At the HSE06 on r2SCAN geometries level, heavily tellurium-doped 3C-SiC (F-43m, doping concentration 1.5×10²¹ cm⁻³, 3.12% Si-site substitution) (periodic array of neutral dopants, at the undoped r2SCAN lattice, site symmetry -43m, no spin-orbit coupling) (remark: not checked against measurements; another form is close in energy, and other methods may prefer it) shows a mean energy of the Te s level in the conduction band (above the valence band edge) of 4.41 eV, a bottom of the Te s level in the conduction band (above the valence band edge) of 4.41 eV, a top of the Te s level in the conduction band (above the valence band edge) of 4.41 eV, a filling of the Te s level in the conduction band of 0.0 % and a share on Te of the Te s level in the conduction band of 25 %.